Computed values

r²SCAN gives W3Cr (Fm-3m) an electronic DOS in a window of about ±0.4 eV centered on the Fermi energy of 0.508 states/eV per atom.